DFT results

Formula, Case, Functional, Remark, Shortest bond length Hf-O [Å], Longest bond length Hf-O [Å], Bond length Hf-N (to the adsorbate) [Å]
"HfO2 (amorphous, 6.7 surface OH per nm²)", "surface Hf atom (bonded to 6 O, and to N of the adsorbate; 1.4 Å below the adsorbate-free surface's top heavy atom) beside intact adsorbed Sn(NMe2)4, adsorption density 0.84 nm⁻²", r2SCAN+rVV10, "one small patch, and a learned potential made the glass; at best metastable, as a reacted form is lower; a bond of the surface opens", 2.05, 2.26, 2.39